Formula; Symmetry; Case; Method; Remark; Result
solid Cr(C6H7N)(CO)3 (C6H7N has SMILES Nc1ccccc1); -; molecular crystal in the P-1 structure, primitive cell of 2 formula units; rev-vdW-DF2; "this method missed its lab check on differences between like compounds; melting and decomposition are ignored; this method overstates metal-organics' vapor pressures, on average over tenfold; this functional's sublimation energies depend on the pseudopotentials"; "log10 of the 25 °C saturation vapor pressure in Pa -4.6; log10 of the 125 °C saturation vapor pressure in Pa 0.6; log10 of the 175 °C saturation vapor pressure in Pa 2.3; log10 of the 225 °C saturation vapor pressure in Pa 3.6; temperature giving 1 Torr saturation vapor pressure over the solid 444 K"
third transition state in the aqueous cleavage of the Si-O bond of Si(OSiH3)3-OSiH3 (a cluster model of SiO2) by HF with HCl; -; "3 further explicit waters, etchant at 1 mol/L, its parts already together, associative path; at this point: Si-O breaks"; B3LYP-D4/C-PCM; -; "Si–O(leaving group) distance 2.191 Å; imaginary frequency magnitude 80 cm-1"
gas-phase ion-pair formation e⁻ + SbMe2(NiPr2) → SbMe2⁻ + NiPr2⁺ (rearranged) + e⁻; -; -; B2GP-PLYP-D3(BJ)//ωB97X-D3(BJ); not checked against measurements; minimum energy thermochemically required for the reaction at 0 K 6.01 eV
beta-Si3N4; P63/m, hexagonal; Mg_Si-Ti_Si, charge -1, spin 1/2, about C1 symmetry, nucleus: Ti with 4 N at 1.77 to 1.91 Å, part of the defect, 4.59 Å from the atom with the most spin; PBEsol on HSE06 geometries; not checked against measurements; quadrupole coupling constant eQV_zz/h for titanium-47 -28.8 MHz
a-SiO2/a-InGaZnO4 stack (model 2); -; "In atom (bonded to 5 O at 2.05 to 2.16 Å; 3.0 Å from the defect's centre; 1.3 Å into the amorphous InGaZnO4 from the interface) at an O vacancy with added H (charge +1; 0.1 Å into the amorphous SiO2 from the interface) in a stack"; HSE; "one small model of the interface; includes a wider rearrangement of the stack"; IAO-derived net atomic charge q(In) in the ground state 1.29 e
a Ga vacancy near the interface of SiO2 on the polar faces of Al0.25Ga0.75N; -; 5.8 Å into the Al0.25Ga0.75N from interface 1, the metal face, (0001), of Al0.25Ga0.75N against SiO2, at a site bonded to 4 N; HSE; "one site in one model; not converged with the cell's size; an unsure charge correction; this method missed its lab check; includes rebonding"; "optical (vertical) defect level for charge -1 → -2, referenced to the valence band edge of Al0.25Ga0.75N 2.41 eV; E_rel (q: -1 → -2, after the vertical transition) 0.71 eV; optical (vertical) defect level for charge -2 → -1, referenced to the valence band edge of Al0.25Ga0.75N 1.09 eV; E_rel (q: -2 → -1, after the vertical transition) 0.60 eV; configuration-coordinate difference ΔQ between the -1 and -2 charge states 4.1 amu^½ Å"
reactant complex of the gas-phase abstraction Rh(MeCp)(chd) + OH → Rh(cyclo[CH2CHCHCHCHCH])(MeCp) + H2O; -; "doublet; chd: 1,3-cyclohexadiene"; ωB97X-D3(BJ); -; "distance between the C and H atoms whose bond is broken in the reaction 1.10 Å; MBO of the C–H bond that breaks in the reaction 0.92; O-H bond distance (bond that forms during the reaction) 2.36 Å; bond order (Mayer) of the O–H bond formed on going from reactants to products 0.00"
SiCl overlayer on Ti5Si3(0001) with both Si and Ti exposed; -; surface cell area 1.44 nm²; optB88-vdW//rev-vdW-DF2; "not checked against measurements; at best metastable in rev-vdW-DF2"; "ΔEf per adsorbate at θ = 6.9 nm⁻² (ref. SiH4(g), HCl(g), H2(g)) -1.45 eV; ΔEf per adsorbate at θ = 9.0 nm⁻² (ref. SiH4(g), HCl(g), H2(g)) -1.30 eV"
layered hexagonal (held flat) AlN with Mg on 12.5% of the cation sites and compensating vacancies on 4.17% of the N sites; -; stress-free, one quasi-random Al42Mg6N46 cell; r²SCAN; not checked against measurements; ΔE vs. wurtzite (B4) 140.3 meV per formula unit
loss of one H atom from adsorbed BH3 to the Ru(0001) surface, leaving BH2* and H*, at a chlorine precoverage of 6.9 atoms per nm²; -; surface cell area 1.02 nm²; r²SCAN+rVV10//rev-vdW-DF2; "the same calculation in rev-vdW-DF2 missed its lab check on clean surfaces' barriers; the saddle has no imaginary mode on a rigid slab; any barrier to entering the layer is left out; the saddle is mainly another motion than the bond's breaking"; transition-state energy referenced to the vapour-phase reactant -1.62 eV
amorphous gallium zinc oxide with an atomic Ga:Zn ratio of 1:5; -; "O atom (of a hydroxyl; neighbours Zn at 1.94 Å (which has 4 O), Zn at 2.01 Å (4 O), Zn at 2.10 Å (4 O); H at 0.994 Å; 0.99 Å from the defect) at interstitial H (charge +1; as a hydroxyl; nearest metals Zn at 2.5 Å, Ga at 2.5 Å, Zn at 2.5 Å, Zn at 2.6 Å and Zn at 2.7 Å)"; r²SCAN; "such values missed their lab check; a learned potential made the glass"; "¹⁷O quadrupole coupling constant (C_Q) -4.35 MHz; asymmetry parameter η of the electric field gradient tensor 0.81"
Bi_i in amorphous Ti38B25N37; -; largest-void insertion with ionic relaxation, mean of the per-site values; RPBE on r²SCAN geometries; "the same calculation in r2SCAN missed its lab check; a learned potential made the glass; other atoms move most in some hops; single hops understate the barrier to diffusion"; "migration barrier of the lowest-energy single hop, relative to its starting site 2.78 eV; saddle-point energy of the lowest-barrier hop relative to bulk Bi 6.20 eV"